First-principles data

Q: What does GGA-PBEsol give for Hf0.5Zr0.5O2 in the tetragonal P42/nmc structure with Nb replacing 12.5% of the cations and N replacing 6.25% of the anions (relaxed lattice parameters and positions (zero stress), one Hf14Zr14Nb4O60N4 SQS, no configurational averaging) (remark: the same calculation in r2SCAN+rVV10 missed its lab check; the tetragonal cell is distorted, and is tetragonal only on average)?
A: The mean static permittivity (at fixed strain) is 37.1, the lowest principal static permittivity (at fixed strain) is 20.4, the middle principal static permittivity (at fixed strain) is 43.4 and the highest principal static permittivity (at fixed strain) is 47.5.

Task: estimate the GGA-PBEsol result for RP Sr2TiO4 ((001) film clamped to the lattice of LaNiO3, space group I4/mmm, the ideal Ruddlesden-Popper cell's axes a ≤ b, single domain at 0 K and fixed strain) (remark: the same calculation in r2SCAN+rVV10 missed its lab check).
Answer: mean static permittivity 39.8, static permittivity normal to the film 23.1, static permittivity along a 48.1, static permittivity along b 48.1 and static permittivity along c 23.1

Q: What does r²SCAN give for Ce-doped monoclinic HfO2 (P21/c, 12.5% of cation sites) with the dopants successively filling adjacent cation planes perpendicular to the a axis of the polar phase (σ = 0, Hf28Ce4O64 supercell)?
A: The mean static permittivity (at fixed strain) is 19.5, the lowest principal static permittivity (at fixed strain) is 16.3, the middle principal static permittivity (at fixed strain) is 20.1 and the highest principal static permittivity (at fixed strain) is 22.1.

Task: estimate the DFT-LDA result for Sn-doped monoclinic Hf0.5Zr0.5O2 (P21/c) with 6.25% of cation sites substituted (relaxed lattice parameters and positions (zero stress), one Hf15Zr15Sn2O64 SQS, no configurational averaging).
Answer: mean static permittivity (at fixed strain) 18.3, lowest principal static permittivity (at fixed strain) 15.0, middle principal static permittivity (at fixed strain) 18.9 and highest principal static permittivity (at fixed strain) 20.8

Q: What does r²SCAN give for Ti-doped monoclinic HfO2 (P21/c) with 6.25% of cation sites substituted (on a (111) polar-phase template at -1% epitaxial strain, in its own energetically favored orientation, one Hf30Ti2O64 quasirandom configuration) (remark: not checked against measurements)?
A: The mean static permittivity (at fixed strain) is 23.2, the static permittivity normal to the film (at fixed strain, with its long axis at about 55° to the film's normal, its twofold axis at about 55° to the film's normal and the normal within its acute angle) is 20.7, the mean optical permittivity is 4.64, the lowest principal static permittivity (at fixed strain) is 15.7, the middle principal static permittivity (at fixed strain) is 22.7 and the highest principal static permittivity (at fixed strain) is 31.1.

Task: estimate the r²SCAN result for Mg,Ta-codoped polar orthorhombic ZrO2 (Pca2₁) with 3.12% Mg and 6.25% Ta on the cation sites (relaxed lattice parameters and positions (zero stress), one Zr29Ta2MgO64 SQS, no configurational averaging).
Answer: mean static permittivity (at fixed strain) 26.2, static permittivity along the long axis a (at fixed strain) 22.0, static permittivity along b (at fixed strain) 28.5 and static permittivity along the polar axis c (at fixed strain) 28.0

Q: What does GGA-PBEsol give for polar orthorhombic (Pca21) ZrO2 with Sn on 6.25% of the cation sites and uncompensated vacancies on 3.12% of the O sites (stress-free, one quasi-random Zr30Sn2O62 cell) (remark: not checked against measurements)?
A: The mean static permittivity (at fixed strain) is 27.4, the mean optical permittivity is 5.72, the static permittivity along the long axis a (at fixed strain) is 23.7, the static permittivity along b (at fixed strain) is 29.2 and the static permittivity along the polar axis c (at fixed strain) is 29.3.

Q: What does DFT-LDA give for rutile-phase TiO2 containing 1 Ca in place of Ti and 1 vacant O site per 16 formula units (lowest arrangement found, stress-free, space group Fmm2, the ideal rutile cell's axes a ≤ b, single domain at 0 K and fixed strain) (remark: the same calculation in r2SCAN+rVV10 missed its lab check; the rutile cell can't hold a distortion that may lower it; the cell is polar, so this may be a frozen ferroelectric's response; undoped rutile TiO2 comes out much too soft)?
A: The mean static permittivity is 139, the static permittivity along a is 87.4, the static permittivity along b is 87.4 and the static permittivity along c is 242.

Task: estimate the GGA-PBEsol result for monoclinic (P21/c) ZrO2 with Al on 6.25% of the cation sites and compensating vacancies on 1.56% of the O sites (clamped to the polar phase's (001) plane at -1% biaxial strain, in its own lowest orientation, one quasi-random Zr30Al2O63 cell) (remark: not checked against measurements).
Answer: mean static permittivity (at fixed strain) 19.7, static permittivity normal to the film (at fixed strain, with its long axis along the film's normal and its twofold axis in the film's plane) 16.8, mean optical permittivity 5.20, lowest principal static permittivity (at fixed strain) 16.5, middle principal static permittivity (at fixed strain) 20.8 and highest principal static permittivity (at fixed strain) 21.8

Q: What does r2SCAN+rVV10 with PBEsol's Born charges and ε∞ give for B1 MgO with 2 substitutional Be on the Mg sublattice per 16-formula-unit supercell (lowest arrangement found, stress-free, space group Cc, pseudocubic axes a ≤ b ≤ c, single domain at 0 K and fixed strain) (remark: this method missed its lab check; r2SCAN+rVV10 misses the rise in permittivity seen in real (Be,Mg)O films)?
A: The mean static permittivity is 9.60, the static permittivity along a is 9.62, the static permittivity along b is 9.72 and the static permittivity along c is 9.47.

Task: estimate the DFT-LDA result for Ce-doped tetragonal ZrO2 (P42/nmc) with 12.5% of the cation sites substituted (on a (001) polar-phase template at +2% epitaxial strain, in its own energetically favored orientation, one Zr28Ce4O64 quasirandom configuration) (remark: the same calculation in r2SCAN+rVV10 missed its lab check; the tetragonal cell is distorted, and is tetragonal only on average).
Answer: mean static permittivity (at fixed strain) 20.5, static permittivity normal to the film (at fixed strain, with its fourfold axis in the film's plane) 21.8, lowest principal static permittivity (at fixed strain) 17.1, middle principal static permittivity (at fixed strain) 22.0 and highest principal static permittivity (at fixed strain) 22.3

Q: What does r2SCAN+rVV10 give for tetragonal (P42/nmc) HfO2 with Eu on 6.25% of the cation sites and compensating vacancies on 1.56% of the O sites (stress-free, one quasi-random Hf30Eu2O63 cell) (remark: this method missed its lab check; the tetragonal cell is distorted, and is tetragonal only on average; the cell is held, and may deform if free)?
A: The mean static permittivity (at fixed strain) is 44.2, the lowest principal static permittivity (at fixed strain) is 21.9, the middle principal static permittivity (at fixed strain) is 50.0 and the highest principal static permittivity (at fixed strain) is 60.5.

Q: What does GGA-PBEsol give for N-doped monoclinic Hf0.5Zr0.5O2 (P21/c) with N on 6.25% of anion sites and charge-compensating vacancies on 3.12% of O sites (relaxed lattice parameters and positions (zero stress), one Hf16Zr16O58N4 SQS, no configurational averaging)?
A: The mean static permittivity (at fixed strain) is 19.1, the lowest principal static permittivity (at fixed strain) is 16.6, the middle principal static permittivity (at fixed strain) is 20.1 and the highest principal static permittivity (at fixed strain) is 20.6.

Task: estimate the DFT-LDA result for tetragonal (P42/nmc) ZrO2 with uncompensated vacancies on 1.56% of the O sites (clamped to the polar phase's (001) plane at -2% biaxial strain, in its own lowest orientation, Zr32O63 cell) (remark: the same calculation in r2SCAN+rVV10 missed its lab check).
Answer: mean static permittivity (at fixed strain) 36.1, static permittivity normal to the film (at fixed strain, with its fourfold axis in the film's plane) 46.6, lowest principal static permittivity (at fixed strain) 20.2, middle principal static permittivity (at fixed strain) 41.4 and highest principal static permittivity (at fixed strain) 46.6

Task: estimate the HSE result for Y,Si-codoped t-HfO2 (P42/nmc) with 12.5% Y and 6.25% Si on the cation sublattice and 3.12% of O sites vacant for charge compensation (relaxed lattice parameters and positions (zero stress), one Hf26Y4Si2O62 SQS, no configurational averaging) (remark: the same calculation in r2SCAN+rVV10 missed its lab check; the tetragonal cell is distorted, and is tetragonal only on average; the cell is held, and may deform if free).
Answer: mean static permittivity (at fixed strain) 28.2, lowest principal static permittivity (at fixed strain) 21.8, middle principal static permittivity (at fixed strain) 26.8 and highest principal static permittivity (at fixed strain) 36.0

Task: estimate the GGA-PBEsol result for polar orthorhombic (Pca21) HfO2 with Al on 6.25% of the cation sites and Ta on 6.25% of the cation sites ((001) film at -2% biaxial strain, one quasi-random Hf28Al2Ta2O64 cell) (remark: not checked against measurements).
Answer: mean static permittivity (at fixed strain) 21.4, static permittivity normal to the film (at fixed strain) 22.2, mean optical permittivity 5.15, static permittivity along the long axis a (at fixed strain) 18.9, static permittivity along b (at fixed strain) 22.9 and static permittivity along the polar axis c (at fixed strain) 22.2